DFT results

When B on C's site at the C core of the basal 30° Shockley partial in SiC (P63mc) (4H polytype, Burgers vector 1/3⟨1-100⟩, line along ⟨11-20⟩, glide plane (0001), core structure: glide set, with its core atoms paired along the line, one defect per 12.3 Å of line) is calculated with DFT-r2SCAN, the dNN(B), bulk, q = -1 is 1.91 Å and the net charge on the boron atom from Löwdin population analysis, for the bulk defect with total charge -1 is -1.15 e.
When B replacing Si at the 90° Lomer dislocation in Si (Fd-3m) (Burgers vector 1/2⟨110⟩, line along ⟨110⟩, glide plane (001), core structure: 5/7 ring, one defect per 15.4 Å of line) is calculated with DFT-r2SCAN (remark: the crystal between the cell's cores is strongly sheared), the dNN(B), bulk, q = -1 is 2.08 Å and the net charge on the boron atom from Löwdin population analysis, for the bulk defect with total charge -1 is -0.76 e.